| Formula | Case | Theory | Remark | Result |
|---|---|---|---|---|
| amorphous SiO2 on amorphous InGaZnO4 (model 2) | In atom (bonded to 4 O at 2.05 to 2.14 Å and 1 Cl at 2.55 Å; bonded to the added Cl; 1.4 Å into the amorphous InGaZnO4 from the interface) at an O vacancy with added Cl (charge +1; 0.4 Å into the amorphous SiO2 from the interface) in a stack | HSE06 ΔSCF | atoms' shifts narrowly missed their lab check; one small model of the interface; includes a wider rearrangement of the stack | core-level In 3d binding-energy shift (relative to the same atom without the defect) 0.63 eV |
| amorphous In-Ga-Zn oxide (In:Ga:Zn = 5:1:6) | In atom (neighbours O at 2.15, 2.18, 2.20, 2.23 and 2.27 Å; H at 1.96 Å; nearest metal Zn at 3.01 Å; 1.96 Å from the defect) at an O vacancy holding one H (charge +1; as H on metal; the missing O was bonded to 3 In; nearest metals In at 2.1 Å, In at 2.3 Å, In at 2.5 Å, Zn at 3.4 Å and In at 3.5 Å) | LAK ΔSCF on r2SCAN geometries | not checked against measurements; a learned potential made the glass; without the cell's charged background, about 0.2 eV higher per unit of positive charge | core-level In 3d binding-energy shift (relative to its element's mean in the defect-free film) 0.26 eV |
| amorphous multicomponent oxide with In, Ga and Zn cations in a mole ratio of 3:2:1 | In atom (with a share of the trapped electrons; neighbours O at 2.13, 2.21, 2.41 and 2.52 Å; nearest metal In at 2.87 Å; 5.37 Å from the defect) at interstitial H (charge -1; as a hydroxyl; nearest metals Ga at 2.3 Å, Zn at 2.6 Å, In at 2.7 Å, Ga at 2.7 Å and Ga at 3.0 Å) | r2SCAN ΔSCF | not checked against measurements; a learned potential made the glass; it may ionize in a larger cell; metals trap two of the electrons, and in HSE06 such forms are almost never as stable as charge +1; without the cell's charged background, about 0.2 eV higher per unit of positive charge | core-level In 3d binding-energy shift (relative to its element's mean in the defect-free film) -0.35 eV |
| a-In-Ga-O (cation ratio In:Ga = 3:1) | In atom (neighbours O at 2.06, 2.16, 2.23 and 2.27 Å; H at 1.87 Å; nearest metal In at 3.13 Å; 1.87 Å from the defect) at an O vacancy with one H 2.3 Å away (charge -1; as H on metal; the missing O was bonded to 3 In; the metals nearest to the vacant site are In at 1.3 Å, In at 2.0 Å, In at 2.5 Å, In at 3.7 Å and In at 3.8 Å) | r2SCAN ΔSCF | not checked against measurements; a learned potential made the glass; the structure isn't a minimum in HSE06; it may ionize in a larger cell; metals trap two of the electrons, and in HSE06 such forms are almost never as stable as charge +1; without the cell's charged background, about 0.2 eV higher per unit of positive charge | core-level In 3d binding-energy shift (relative to its element's mean in the defect-free film) 0.06 eV |
| amorphous InGaZn4O7 with an amorphous HfO2 overlayer | In atom (bonded to 4 O at 2.15 to 2.28 Å; 1.9 Å from the defect's centre; 4.1 Å into the amorphous InGaZn4O7 from the interface) at an O vacancy (charge 0; 5.5 Å into the amorphous InGaZn4O7 from the interface) in a stack | HSE06 ΔSCF | atoms' shifts narrowly missed their lab check; one small model of the interface | core-level In 3d binding-energy shift (relative to the mean line inside the amorphous InGaZn4O7 without the defect) -0.05 eV |
| amorphous multicomponent oxide with In, Ga and Zn cations in a mole ratio of 2:3:1 | In atom (with a share of the trapped electrons; neighbours O at 2.18, 2.19, 2.23 and 2.24 Å; nearest metal Ga at 2.69 Å; 3.87 Å from the defect) at an O vacancy holding one H (charge -1; as H on metal; the missing O was bonded to 1 In, 1 Ga and 2 Zn; nearest metals Zn at 1.8 Å, Zn at 1.9 Å, Ga at 2.1 Å, In at 2.4 Å and In at 3.4 Å) | LAK ΔSCF on r2SCAN geometries | not checked against measurements; a learned potential made the glass; metals trap two of the electrons, and in HSE06 such forms are almost never as stable as charge +1; without the cell's charged background, about 0.2 eV higher per unit of positive charge | core-level In 3d binding-energy shift (relative to its element's mean in the defect-free film) -0.66 eV |
| zinc-blende ZnSe | defect pair of substitutional In on the Zn site and a missing Zn atom, charge -1, atom: In with 4 Se at 2.53 to 2.62 Å, part of the defect | r2SCAN ΔSCF | such values missed their lab check, which had only other elements | core-level In 3d binding-energy shift (relative to In on Zn's site at charge +1) -0.78 eV; initial-state part of the In 3d shift (relative to In on Zn's site at charge +1) -0.78 eV; final-state (screening) part of the In 3d shift (relative to In on Zn's site at charge +1) 0.00 eV |
| a-In-Ga-O (cation ratio In:Ga = 1:5) | In atom (neighbours O at 2.06, 2.08, 2.18, 2.18 and 2.23 Å; nearest metal Ga at 3.12 Å; 1.93 Å from the defect) at an O vacancy (charge +2; the missing O was bonded to 1 In and 2 Ga; nearest metals In at 1.9 Å, Ga at 2.0 Å, Ga at 2.6 Å, Ga at 2.7 Å and In at 3.3 Å) | HSE06 ΔSCF on r2SCAN geometries | not checked against measurements; a learned potential made the glass; includes a lasting rearrangement of the glass; without the cell's charged background, about 0.2 eV higher per unit of positive charge | core-level In 3d binding-energy shift (relative to its element's mean in the defect-free film) 0.30 eV |
| a-In-Zn-O (cation ratio In:Zn = 1:1) | nearest metal to an H on metal at an O vacancy holding two H (charge 0) | LAK ΔSCF on r2SCAN geometries | not checked against measurements; a learned potential made the glass; some sites aren't minima in HSE06; some sites include a lasting rearrangement of the glass | core-level In 3d binding-energy shift (relative to its element's mean in the defect-free film, mean over 8 sites where that is In) 0.00 eV; core-level In 3d binding-energy shift (relative to its element's mean in the defect-free film, lowest of 8 sites where that is In) -0.18 eV; core-level In 3d binding-energy shift (relative to its element's mean in the defect-free film, highest of 8 sites where that is In) 0.17 eV; scatter (1σ) of the core-level In 3d binding-energy shift (over 8 sites where that is In) 0.12 eV; core-level Zn 2p binding-energy shift (relative to its element's mean in the defect-free film, mean over 5 sites where that is Zn) 0.09 eV; core-level Zn 2p binding-energy shift (relative to its element's mean in the defect-free film, lowest of 5 sites where that is Zn) -0.27 eV |
| melt-quenched amorphous InGaZnO4 (quench rate 3 K/ps) | In atom (with a share of the trapped electrons; neighbours O at 2.18, 2.21 and 2.24 Å; nearest metal Ga at 2.66 Å; 1.88 Å from the defect) at an O vacancy holding one H (charge -1; as H on metal; the missing O was bonded to 1 In, 1 Ga and 1 Zn; nearest metals Ga at 1.6 Å, In at 1.9 Å, Zn at 1.9 Å, Ga at 3.2 Å and In at 3.5 Å) | r2SCAN ΔSCF | not checked against measurements; a learned potential made the glass; metals trap two of the electrons, and in HSE06 such forms are almost never as stable as charge +1; includes a lasting rearrangement of the glass; without the cell's charged background, about 0.2 eV higher per unit of positive charge | core-level In 3d binding-energy shift (relative to its element's mean in the defect-free film) -0.23 eV |
| amorphous In-Ga-Zn oxide (In:Ga:Zn = 4:1:1) | In atom (neighbours O at 2.08, 2.12, 2.15, 2.17, 2.35 and 2.39 Å; nearest metal In at 3.07 Å), defect-free, quenched sample 5 | LAK ΔSCF on r2SCAN geometries | not checked against measurements; a learned potential made the glass | core-level In 3d binding-energy shift (relative to its element's mean in the defect-free film) -0.14 eV |
| amorphous multicomponent oxide with In, Ga and Zn cations in a mole ratio of 4:2:3 | In atom (with a share of the trapped electrons; neighbours O at 2.15, 2.16 and 2.20 Å; nearest metal In at 2.88 Å; 2.01 Å from the defect) at an O vacancy with one H 2.8 Å away (charge -1; as H on metal; the missing O was bonded to 3 In; the metals nearest to the vacant site are In at 1.9 Å, In at 2.0 Å, In at 2.5 Å, In at 3.1 Å and In at 3.2 Å) | r2SCAN ΔSCF | not checked against measurements; a learned potential made the glass; metals trap two of the electrons, and in HSE06 such forms are almost never as stable as charge +1; without the cell's charged background, about 0.2 eV higher per unit of positive charge | core-level In 3d binding-energy shift (relative to its element's mean in the defect-free film) -0.28 eV |
| amorphous In-Ga-Zn oxide (In:Ga:Zn = 1:4:1) | nearest metal to an H on metal at interstitial H (charge -1) | HSE06 ΔSCF on r2SCAN geometries | not checked against measurements; a learned potential made the glass; without the cell's charged background, about 0.2 eV higher per unit of positive charge; some sites include a lasting rearrangement of the glass; most sites probably have a lower form | core-level In 3d binding-energy shift (relative to its element's mean in the defect-free film, mean over 6 sites where that is In) -0.19 eV; core-level In 3d binding-energy shift (relative to its element's mean in the defect-free film, lowest of 6 sites where that is In) -0.52 eV; core-level In 3d binding-energy shift (relative to its element's mean in the defect-free film, highest of 6 sites where that is In) 0.17 eV; core-level In 3d binding-energy shift (relative to its element's mean in the defect-free film, mean over the 3 sites where it's bonded to 4 O and 1 H) -0.22 eV; core-level In 3d binding-energy shift (relative to its element's mean in the defect-free film, mean over the 3 sites where it's bonded to 5 O and 1 H) -0.15 eV; core-level Zn 2p binding-energy shift (relative to its element's mean in the defect-free film, mean over 5 sites where that is Zn) 0.00 eV |
| amorphous multicomponent oxide with In, Ga and Zn cations in a mole ratio of 10:1:1 | In atom (neighbours O at 2.13, 2.15, 2.18, 2.36 and 2.41 Å; H at 1.84 Å; nearest metal In at 3.00 Å; 1.84 Å from the defect) at an O vacancy holding one H (charge -1; as H on metal; the missing O was bonded to 3 In; nearest metals In at 1.8 Å, In at 2.2 Å, In at 2.2 Å, In at 2.9 Å and In at 3.6 Å) | r2SCAN ΔSCF | not checked against measurements; a learned potential made the glass; it may ionize in a larger cell; metals trap two of the electrons, and in HSE06 such forms are almost never as stable as charge +1; without the cell's charged background, about 0.2 eV higher per unit of positive charge | core-level In 3d binding-energy shift (relative to its element's mean in the defect-free film) 0.07 eV |
| amorphous In3GaZn2O8 with an amorphous Al2O3 overlayer | In atom (bonded to 4 O at 2.06 to 2.35 Å and 1 C at 2.17 Å; bonded to the added C; 0.8 Å into the amorphous In3GaZn2O8 from the interface) at C on O's site with added H (charge +5; 0.7 Å into the amorphous In3GaZn2O8 from the interface) in a stack | r2SCAN ΔSCF on HSE06 geometries | atoms' shifts narrowly missed their lab check; one small model of the interface; includes a wider rearrangement of the stack; an unsure alignment; atoms move off their sites | core-level In 3d binding-energy shift (relative to the mean line inside the amorphous In3GaZn2O8 without the defect) 0.74 eV |
| amorphous multicomponent oxide with In, Ga and Zn cations in a mole ratio of 2:1:1 | In atom (with a share of the trapped electrons; neighbours O at 2.07, 2.12, 2.17, 2.22 and 2.46 Å; nearest metal In at 2.82 Å; 2.6 Å from the defect) at an O vacancy (charge 0; the missing O was bonded to 2 In, 1 Ga and 1 Zn; nearest metals Ga at 2.2 Å, Zn at 2.2 Å, In at 2.3 Å, In at 2.6 Å and In at 3.0 Å) | r2SCAN ΔSCF | not checked against measurements; a learned potential made the glass; includes a lasting rearrangement of the glass | core-level In 3d binding-energy shift (relative to its element's mean in the defect-free film) -0.44 eV |